Calculated properties

Task: estimate the r2SCAN with semicore states result for a Ga atom (bonded to 4 O at 1.82 to 1.85 Å) in amorphous InGaZnO4 of low density (5.24 g/cm³) (defect-free, quenched sample 5) (remark: such values missed their lab check; a learned potential made the glass).
Answer: NQCC C_Q for Ga-71 -15.1 MHz